crystal	space group	functional	net magnetization [μ_B/atom]
Al₂Pt₂Sr	No. 129	DFT (r2SCAN)	0.00
IrLu₂Rh	No. 38	DFT (r2SCAN)	0.00
Bi₄Li₄Sr₃	No. 71	r2SCAN+rVV10	0.00
HgLi₂O₂	No. 139	DFT (r2SCAN)	0.00